According to DFT-LDA, Cd₂HgSe₃ (#8) has a volume of 27.7 Å³/atom.